Simulation summary

1. Al1 La1 Ru1 [#74]: PET-OMat-S (machine-learned potential) (remark: doubtful: the cell and its end members may not have kept one structure) mixing energy relative to LaRu2 and LaAl2 in the Fd-3m structure -129.6 meV/atom